Computed values

orthorhombic calcium metatantalate by Meep, on r2SCAN with the gap of HSE06 → flat-lens zone efficiency η under 365 nm illumination 71 %
ZrTiO4 (zirconium titanate) (Pca21, #29) by Meep, on r2SCAN with the gap of HSE06 → flat-lens zone efficiency η under 365 nm illumination 83 %